Calculated properties

We ran PBEsol on In_{Ir} in IrAl3 (P6_3/mmc) (doped with 12.5% indium) and found that its average DOS within approximately ±0.4 eV of the Fermi level is 0.261 states/eV per atom.

We ran r2SCAN on Sb_{Se} (6-fold site) in Cs2Se2O5 (P1) (1 out of 6) and found that its total spin moment per cell is 1 μ_B and its maximum spin magnetic moment on a single atom is 0.295 μ_B.

We ran HISS on Pt7Cu (Fm-3m) and found that its average DOS within approximately ±0.4 eV of the Fermi level is 0.749 states/eV per atom.

We ran PET-OMat-S (machine-learned potential) on neutral V_{Si} in Co3Si (Pm-3m) (cobalt-rich, 32 atoms/cell) and found that its E_form is 2.46 eV.

When Au_{Cu} in Ti4Rh5Cu (P4/mmm) (1 out of 4) is calculated with PBEsol, the average DOS within approximately ±0.4 eV of the Fermi level is 0.850 states/eV per atom.

When a freestanding sheet of Al2Si2P3Br3 (P31m) (2L) is calculated with HSE06+D3 (remark: doubtful), the CBM depth below vacuum is 3.62 eV.

When Zn_{Al} (13-fold site) in Ru5Al6 (C2/m) (1 out of 18) is calculated with BEEF-vdW, the average DOS within approximately ±0.4 eV of the Fermi level is 0.805 states/eV per atom.

When KYO2 (P6_3/mmc) is calculated with LDA, the calculated largest gap near EF is 4.020 eV and the calculated occupied-unoccupied gap is 4.020 eV.

We ran PBEsol+SOC on NaNdSe2 (R-3m) and found that its net magnetic moment μ is 0.74 Bohr magnetons per atom.

When RuRh4 (I4/m) is calculated with SevenNet-0 (machine-learned potential), the B0 is 244 GPa.

We ran r2SCAN on a neutral Zr-on-Mg antisite (next to 10 Mg and 2 Zr) in CaMg14Zr (P-6m2) (32-atom cell, from the pure elements) and found that its E_form is 0.45 eV.

When the (010) face of Au3Sn2Bi (P2_1/m) (6.3 Å thick layer) is calculated with WC (remark: doubtful), the average DOS within approximately ±0.2 eV of the Fermi level is 0.428 states/eV per atom.

When the (010) face of Cd3Zn2SeTe4 (Imm2) (6.6 Å thick layer) is calculated with HSE06, the calculated direct band gap is 1.968 eV.

When Sr3Ca3Sn10 (C2) is calculated with LAK, the average DOS within approximately ±0.4 eV of the Fermi level is 0.362 states/eV per atom.

When neutral V_{Bi} (4-fold site) in CsMg4Bi3 (P4/mmm) (calculated in a cell of 32 atoms) is calculated with HISS, the total spin moment per cell is 1 μ_B.

We ran HSE06 on the (11-20) face of MgCd4Te5 (R3m) (4.6 Å thick layer) and found that its average nearest-neighbor distance is 2.750 Å, its slab thickness between the outermost nuclei is 2.813 Å and its shortest interatomic distance is 2.717 Å.

We ran HSE06 on Sc2InGa2N5 (C2/m) and found that its calculated direct band gap is 3.248 eV.

We ran HSE12s on AgSbSe3 (C2/m) and found that its average DOS within approximately ±0.2 eV of the Fermi level is 0.467 states/eV per atom.

When Fe substituting for Ni (next to 9 Ni and 3 Pt) in Pt3Ni5 (C2/m) (1 in 15) is calculated with PBEsol, the average DOS within approximately ±0.4 eV of the Fermi level is 1.365 states/eV per atom, the spin polarization P close to the Fermi level is -46.52 %, the total spin moment per cell is 14.7 μ_B and the maximum spin magnetic moment on a single atom is 2.934 μ_B.

We ran PBEsol on Ga substituting for Te in a sheet of TeSe2 (1 in 16) and found that its energy of substitution is -0.66 eV.

We ran vdW-DF2 on Cu substituting for Pd (site 3 of 3) in Fe6CoPd3Ni2 (P4mm) (16.7% Cu) and found that its average DOS within approximately ±0.4 eV of the Fermi level is 0.952 states/eV per atom, its spin polarization P close to the Fermi level is -56.31 %, its total spin moment per cell is 39.45 μ_B and its maximum spin magnetic moment on a single atom is 2.743 μ_B.

We ran r²SCAN+rVV10 on Ta_{Ti} in Co2TiO4 (Imma) (1 out of 4) (remark: not the ground state) and found that its energy of substitution is 1.24 eV.

When Ba4ZnCdAs2Sb2 (Cm) is calculated with PET-OMat-S (machine-learned potential), the V/N is 35.3 Å^3/atom.

We ran rVV10 on a freestanding sheet of HfZrS2Se2 (Cm) (3L) and found that its E_vac − E_VBM is 5.95 eV.

When LaTiO3 (P-1) is calculated with MS0 (remark: doubtful: the average over energy may be far from the value at the Fermi level itself, and can even change the other way), the average DOS within approximately ±0.4 eV of the Fermi level is 0.195 states/eV per atom.

We ran LDA on Tl_{In} in Rb2NaInI4 (P2/m) (1 out of 4) and found that its calculated largest gap near EF is 2.718 eV and its calculated occupied-unoccupied gap is 2.718 eV.

When the (10-10) surface of Pb5CdS6 (P-3m1) (10.7 Å film) is calculated with HISS+SOC (remark: doubtful: it includes the strain energy of another functional's geometry), the surface energy σ is 0.33 J m⁻².

We ran PBEsol on neutral Y_{Pd} (site 1 of 3) in Y2Pd4Ga3Ge (P-4m2) (calculated in a cell of 30 atoms) and found that its average DOS within approximately ±0.4 eV of the Fermi level is 0.488 states/eV per atom.

When neutral Ti_{In} in TiFe4In (F-43m) (calculated in a cell of 24 atoms) is calculated with MGGAC (remark: doubtful), the average DOS within approximately ±0.4 eV of the Fermi level is 0.663 states/eV per atom, the spin polarization P close to the Fermi level is -30.68 %, the total spin moment per cell is 31.26 μ_B and the maximum spin magnetic moment on a single atom is 2.580 μ_B.

When In2Ga2STe5 (Cm) is calculated with PET-OMat-S (machine-learned potential) (remark: without LO-TO splitting), the highest-frequency Γ mode without LO–TO splitting is 267 cm^-1.

When Sr substituting for Mg in Ca2MgRuO6 (C2/m) (1 in 4) is calculated with HSE06 (remark: doubtful: it includes the strain energy of another functional's geometry), the energy of substitution is 1.35 eV.

When AgRa2ReS6 (Fm-3m) is calculated with r2SCAN, the V/N is 24.2 Å^3/atom.